Within hybrid DFT (HSE06), Na$_{2}$Li$_{4}$UO$_{6}$ (P$\bar{3}$m1) (remark: doubtful) is found to have an electron effective mass of 2.15 m₀.